Relaxed structures from a DFT study of the recoil ejection of F from the surface of initially bare α-Al2O3(0001), then modified (O replaced by 2 F: 2.9 per nm²)

They can include metastable forms, forms that only their symmetry keeps from distorting, and reference structures, such as a clean host or a free molecule. Many lattices were held, and may come from another functional. Learned potentials proposed many of the starting structures, and made any amorphous part.

A slab (56 Al, 8 F and 80 O atoms), relaxed in r2SCAN with the first 35 atoms held:
144
Lattice="12.5758 0 0 -6.2879 10.891 0 0 0 23" pbc="T T F"
Al 0.001 0 2
Al 8.085 1.556 2
Al 3.594 3.112 2
Al -0.897 4.668 2
Al 7.187 6.224 2
Al 2.696 7.78 2
Al -1.796 9.335 2
O 11.002 0.59 2.137
O 1.299 1.069 2.137
O 3.871 1.453 2.137
O 6.511 2.146 2.137
O 9.383 2.625 2.137
O -0.621 3.009 2.137
O 2.019 3.702 2.137
O 4.892 4.181 2.137
O 7.464 4.565 2.137
O -2.472 5.258 2.137
O 0.401 5.737 2.137
O 2.972 6.121 2.137
O 5.612 6.814 2.137
O -4.091 7.293 2.137
O -1.519 7.677 2.137
O 1.121 8.369 2.137
O 3.994 8.848 2.137
O 6.565 9.233 2.137
O -3.37 9.925 2.137
O -0.498 10.404 2.137
O 2.074 10.789 2.137
Al 5.391 1.038 3.002
Al 0.899 2.594 3.002
Al 8.984 4.149 3.002
Al 4.492 5.705 3.002
Al 0.001 7.261 3.002
Al -4.491 8.817 3.002
Al 3.594 10.373 3.002
Al 2.699 0.521 3.28
Al 10.781 2.078 3.277
Al 6.285 3.628 3.28
Al 1.795 5.185 3.281
Al -2.691 6.74 3.279
Al 5.39 8.297 3.265
Al 0.897 9.856 3.276
O 4.283 0.064 4.288
O 6.786 0.556 4.289
O 9.598 0.944 4.279
O -0.216 1.626 4.276
O 2.298 2.119 4.286
O 5.106 2.484 4.283
O 7.875 3.178 4.284
O 10.386 3.673 4.293
O 0.61 4.042 4.285
O 3.373 4.726 4.287
O 5.892 5.219 4.271
O 8.702 5.6 4.279
O -1.12 6.287 4.294
O 1.394 6.778 4.275
O 4.2 7.154 4.269
O 6.977 7.841 4.272
O -3.09 8.335 4.283
O -0.292 8.708 4.281
O 2.475 9.405 4.264
O 4.996 9.903 4.27
O -4.769 10.273 4.271
Al 0.01 0.017 5.145
Al 7.193 6.214 5.145
Al 2.681 7.777 5.138
Al 8.076 1.568 5.171
Al 3.599 3.098 5.182
Al -0.894 4.666 5.197
Al -1.791 9.334 5.154
Al 5.388 1.037 5.638
Al 0.897 2.614 5.594
Al 9 4.146 5.595
Al 4.467 5.675 5.592
Al -0.024 7.237 5.621
Al -4.465 8.812 5.59
Al 3.599 10.405 5.572
O 8.369 0.132 6.427
O 5.792 6.695 6.405
O 1.28 8.271 6.441
O 3.783 8.755 6.404
O 6.57 9.453 6.407
O -3.179 9.837 6.449
O 11.188 0.468 6.484
O 1.115 0.983 6.468
O 3.874 1.664 6.489
O 6.696 2.03 6.488
O 9.201 2.523 6.508
O -0.612 3.204 6.506
O 2.194 3.601 6.51
O 4.706 4.058 6.46
O 7.477 4.768 6.469
O -2.308 5.15 6.505
O 0.215 5.617 6.47
O 2.976 6.35 6.482
O 8.285 7.198 6.494
O -1.532 7.902 6.507
O -0.674 10.269 6.511
Al 5.372 8.298 7.152
Al 0.963 9.875 7.306
Al 2.693 0.538 7.447
Al 6.29 3.63 7.445
Al 10.768 2.048 7.516
Al 1.799 5.212 7.518
Al -2.695 6.757 7.536
Al 7.173 6.213 7.718
Al 2.642 7.78 7.722
Al -1.86 9.328 7.708
Al -6.273 10.886 7.718
Al 8.066 1.547 7.768
Al 3.6 3.127 7.768
Al -0.898 4.691 7.78
F 6.953 0.36 8.505
O 2.255 9.329 8.54
O -0.393 1.49 8.64
O 2.494 1.995 8.628
F 5.125 2.72 8.556
O 7.66 3.062 8.634
O -2.035 3.554 8.64
O 6.028 5.125 8.56
O 8.67 5.817 8.646
O -1.275 6.236 8.618
O 1.533 6.709 8.605
O 4.247 7.417 8.568
O 6.709 7.777 8.572
O 5.161 9.713 8.565
O -4.753 10.443 8.56
F -2.197 10.831 8.553
O 9.574 1.043 8.655
O 0.627 4.248 8.652
O 3.26 4.68 8.66
O -2.978 8.286 8.671
F -0.323 8.831 8.658
Al 0.906 2.581 8.773
Al 8.959 4.147 8.784
Al 4.532 5.738 9.129
Al -4.545 8.845 9.138
Al 3.557 10.298 9.118
Al 0.019 7.131 9.335
Al 5.374 8.302 9.808
F 5.097 6.675 10.644
F 6.927 8.874 10.647
F 4.085 9.354 10.632
F 0.01 7.37 10.97
